compound; symmetry; case; method; remark; result
bare W(110) surface; -; C atom (bonded to 3 C and Ru, and to W of the surface) of intact adsorbed (2,4-dimethylpentadienyl)(ethylcyclopentadienyl)ruthenium, at a coverage of 0.88/nm²; PBEsol ΔSCF on r²SCAN+rVV10 geometries; "its lab check passed, but had no case like this; partly dissociated, with a bond stretched by over 18%"; BE(C 1s) relative to the Fermi edge with single-line experimental calibration 285.09 eV
bare Ru(0001) surface; -; Zr atom (bonded to 4 N, and to 2 Ru of the surface) of intact adsorbed Zr(NEtMe)4, at a coverage of 0.63/nm²; r²SCAN+rVV10; -; "smallest bonded Zr–N distance 2.11 Å; longest Zr–N bond length 2.20 Å; minimum Zr–Ru bond distance to the substrate 2.83 Å; longest adsorbate–surface Zr–Ru bond 2.91 Å; height above the topmost non-hydrogen atom of the adsorbate-free surface 2.5 Å"
bixbyite In2O3; Ia-3; Mg on In's site next to Mo on In's site, charge +1, spin 1/2, on the In site with 6 O at a mean 2.18 Å and the In site with 6 O at a mean 2.19 Å, about C1 symmetry, nucleus: In with 6 O at 2.11 to 2.43 Å, 3.41 Å from the atom with the most spin; HSE06 hybrid DFT; -; "¹¹⁵In nuclear quadrupole coupling constant 122 MHz; η_EFG 0.43; spin density integrated over the atom's Voronoi cell 0.002 electrons; integrated s spin density inside the atomic PAW sphere 0.001 electrons"
the reaction Ir(MeCp)(chd)* → Ir(chd)* + (MeCp)* on Ir(211) precovered with 5.5 H per nm²; -; 1.82 nm² cell, chd: 1,3-cyclohexadiene; optB88-vdW//rev-vdW-DF2; "the same calculation in rev-vdW-DF2 missed its lab check on clean surfaces' barriers; an adsorbate's ring lies on the surface, and has nearly left its metal"; barrier height from the adsorbed reactant to the transition state 0.23 eV
proton bound to O at the head-to-tail 90° domain wall on (011) in polar orthorhombic (Pca21) Hf0.5Zr0.5O2; -; a twin that exchanges b and c, by the operation (a,c,b), cations ordered in planes that alternate along a, charge +1, defect at (0.25, 0.75, 0.75) of the non-polar parent's cell, 3-fold O site, one defect per 75 Å² of wall, wall moving with oxygen staying in its cation tetrahedron; r²SCAN on r²SCAN+rVV10 geometries; "not checked against measurements; the periodic cell distorts the wall's potential step; the wall slides freely from some places; uncorrected for its images' field, which can attract the wall"; "Ea for domain-wall motion past the defect (overall, easy direction) 0.417 eV; maximum cumulative energy rise as the domain wall passes the defect, harder direction 0.621 eV"
4H-SiC; -; defect pair of a C antisite on the Si site and the F interstitial, h configuration on the Si sublattice, M(q = +1) = 0 μ_B, M(q = 0) = 1 μ_B; DD-r²SCAN; one charge is never the lowest (negative U); "(+/0) charge transition level above the VBM 1.92 eV; (+/0) charge transition level below the CBM 1.58 eV"
α-cristobalite SiO2(101) with 4.9 single silanols per nm²; -; "C atom (in C6H18BiClSbSi2; bonded to 3 H and Si; one of 6 alike) of the adsorbed product of the step O-BiCl2* + Sb(SiMe3)3 → O-BiCl(Sb(SiMe3)2)* + SiMe3Cl (earlier: BiCl3 binds at O-H and loses Cl as HCl), coverage 0.61 per nm²"; PBEsol ΔSCF on r²SCAN+rVV10 geometries; "its lab check passed, but had no case like this; the product may have lower forms; less sure, as electrons probably drifted into a level that the hole pulls down"; EB(C 1s) (adsorbate-free surface E_vac = 0, calibrated to one experimental line) 289.48 eV
amorphous oxide with a metal composition of In:Ga:Zn = 2:1:2; -; "H atom (neighbours Zn at 1.63 Å (which has 3 O), In at 1.89 Å (4 O); nearest O at 2.81 and 2.86 Å) at interstitial H (charge -1; as H on metal; nearest metals Zn at 1.6 Å, In at 1.9 Å, Ga at 3.4 Å, Zn at 3.5 Å and Zn at 3.5 Å)"; r2SCAN meta-GGA; "such values missed their lab check, which had only other elements; a learned potential made the glass; usually not the lowest form at this charge"; "²H QCC (C_Q) 0.069 MHz; quadrupolar asymmetry 0.31"
cubic BN; -; N antisite on the B site, total magnetic moment 1 μB for q = -1 and 0 μB for q = -2, metastable configuration at q = -2; HISS; -; "generalised configuration coordinate offset ΔQ between the -1 and -2 charge states 0.88 amu^½ Å; maximum atomic displacement between charge states -1 and -2 0.14 Å"
TiCl* dissociation to Ti* + Cl* at the Si/Ti-terminated Ti5Si3(0001) surface; -; -; RPBE//rev-vdW-DF2; "this method puts whole depositions too far uphill; the program warned about an electronic state"; ΔEr (each adsorbed species calculated separately) -0.20 eV
amorphous oxide with a metal composition of In:Ga:Zn = 4:1:1; -; "O atom (bonded to 3 In and 1 Zn; 3.76 Å from the defect) at interstitial H (charge -1; as H on metal; nearest metals In at 1.8 Å, In at 3.1 Å, In at 3.4 Å, In at 3.5 Å and In at 3.5 Å)"; LAK on r²SCAN geometries; "such values missed their lab check; a learned potential made the glass; usually not the lowest form at this charge"; oxygen-17 quadrupolar coupling C_Q -2.85 MHz
wurtzite GaN; P63mc; Mn on Ga's site next to interstitial F, charge -1, spin 2, about Cs symmetry, nucleus: Ga with 4 N at 1.94 to 1.95 Å, 3.19 Å from the atom with the most spin, mean of 2 alike; HSE06 hybrid DFT; the isotropic part lacks core polarization; "smallest-magnitude principal value of the ⁶⁹Ga hyperfine tensor 15.2 MHz; middle principal value of A(⁶⁹Ga) by magnitude 15.5 MHz; largest-magnitude principal value of the ⁶⁹Ga hyperfine tensor 18.5 MHz"
O vacancy plus H close to the interface between Al2O3 and the (0001) face of GaN; -; 1.1 Å from the N-face GaN (000-1) interface (interface 2) into the amorphous Al2O3; HSE06 hybrid DFT; "one site in one model; the passivant doesn't stay bonded at the defect; the defect moves or rebonds away from this site; includes a wider rearrangement of the stack; its depth differs with its charge; this method missed its lab check"; ε(+3/+1) − E_VBM, GaN 2.11 eV
bare AlN(11-20); -; neutral As atom on N's site, 1.07 nm² supercell; r²SCAN+rVV10; its k-points omit Γ, so the gap may be too wide; "calculated gap of the thin slab with its surface states (with As in the third atomic layer) 3.25 eV; calculated gap of the thin slab with its surface states (with As in the fourth atomic layer) 3.32 eV"
Si; Fd-3m, cubic; Cl interstitial at the perfect 60° dislocation, Burgers vector 1/2⟨110⟩, line along ⟨110⟩, glide plane (111), core structure: glide set, with a 5/7 ring and its core atoms paired along the line, one defect per 15.4 Å of line; r2SCAN meta-GGA; not checked against measurements; bulk defect level (+1/0) above Ev 0.74 eV
Al2O3 (amorphous); -; one triplet O2 molecule, saddle point at one cell's diffusion bottleneck, centred 1.27 Å from the closest atom of the pristine glass, with a shortest contact of 2.14 Å (O–O); r²SCAN+rVV10; "a learned potential made the glass; bonds of the glass change; the search can miss sites where the gas takes an electron or reacts; for the intact gas, which may also react with the glass; the gas only turns or shifts at the saddle; the gas is partly an ion, which semilocal DFT favours; the barrier is only a lower bound for its path; a lower path may be missing"; "sum of the net Bader charges of the molecule's atoms -0.34 e; molecular spin population as a fraction of that of the isolated molecule 0.85; intramolecular bond distance 1.260 Å; Δr_max of the host atoms 2.51 Å; strain energy stored in the glass 4.09 eV; residual E_strain (gas removed) 2.63 eV"
reaction ZrBr4* + Al* → ZrBr3* + AlBr* on Al-terminated D023-ZrAl3(110); -; -; optB88-vdW//rev-vdW-DF2; "the same calculation in rev-vdW-DF2 missed its lab check; the saddle is only one stage's, and another may be higher; the barrier may be too low, as DFT didn't follow the whole path; DFT didn't follow the whole path"; activation barrier with respect to the separately adsorbed reactants 0.94 eV
gaseous PtF6; -; name: platinum hexafluoride; G0W0@ωB97X-D3(BJ)//ωB97X-D3(BJ); not checked against measurements; "IE of occupied level 19, numbered from the top with degenerate levels merged 38.0 eV; IE of occupied level 20, numbered from the top with degenerate levels merged 38.6 eV"
reaction Rh(CH2CHCH2)(CO)2* + O* → Rh(CO)2* + CH2CH(CH2)O* on the Rh(100) surface; -; -; harmonic transition-state theory on r²SCAN+rVV10//rev-vdW-DF2; "the same calculation in rev-vdW-DF2 missed its lab check on barriers; the saddle is only one stage's, and another may be higher; a much lower path may exist; DFT didn't follow the whole path"; "base-10 logarithm of the per-site forward rate constant in s⁻¹ at 200 °C and unit coverages -2.9; base-10 logarithm of the per-site forward rate constant in s⁻¹ at 300 °C and unit coverages -0.1; base-10 logarithm of the per-site forward rate constant in s⁻¹ at 400 °C and unit coverages 1.8; base-10 logarithm of the per-site reverse rate constant in s⁻¹ at 300 °C and unit coverages 4.2"
CpH adsorbed on Al/Cu-terminated θ-CuAl2(101); -; -; optB88-vdW//rev-vdW-DF2; the same calculation in rev-vdW-DF2 missed its lab check on binding energies; "Gibbs free energy change on adsorption (harmonic) at 200 °C and 10 Pa 0.68 eV; Gibbs free energy change on adsorption (harmonic) at 300 °C and 10 Pa 0.95 eV; Gibbs free energy change on adsorption (harmonic) at 400 °C and 10 Pa 1.23 eV"
ordered Mg0.5Zn0.5Se; P-4m2, tetragonal; substitutional Cr impurity at the Zn site, ordered phase of the alloy; HSE06 hybrid DFT; this method missed its lab check on levels; free-to-bound emission linewidth at 300 K (electron capture in charge state +1) 0.36 eV
an antiparallel bilayer of GaSe-type AlS on PtS2 in AbC CbbC stacking; -; sites lettered from the bottom, anions in capitals, strained to a common lattice; HSE06-D3(BJ) on r²SCAN+rVV10 geometries; not checked against measurements; electrostatic potential difference (vacuum above minus vacuum below) 35.2 mV
bare anatase TiO2(001); -; etch step CH3F(g) → CH3 (on 1 O) + F (on 1 Ti), with the surface's Ti-O parted (CH3F breaking its C-F bond), 1.28 nm² surface cell; r²SCAN+rVV10; "not checked against measurements; a higher saddle may lie on the way; the saddle covers only a later part of the step; the saddle covers only part of the step; the surface is metastable, as it has a lower form"; reverse activation energy 3.11 eV
Al3O3N (amorphous); -; one N2 molecule, min.-energy site, 1 cell, d(center–nearest atom) = 2.15 Å in pristine glass, min. contact d(N···Al) = 2.36 Å; PBE0-D3(BJ) on r²SCAN+rVV10 geometries; "not checked against measurements; a learned potential made the glass; for the intact gas, which may also react with the glass"; gas insertion energy E_ins (w.r.t. the free gas, negative for binding) 2.11 eV